Computed values

## C$_8$H$_6$AgNO$_2$ (P2$_1$/c, no. 14)
r2SCAN+rVV10 results
electrons per atom (filled shells, Ag 4d): 9.8
band centre from the valence band top (filled shells, Ag 4d): -2.04 eV
electrons per atom (filled shells, C 2p): 2.6
band centre from the valence band top (filled shells, C 2p): -5.18 eV
electrons per atom (filled shells, O 2p): 4.7
band centre from the valence band top (filled shells, O 2p): -3.27 eV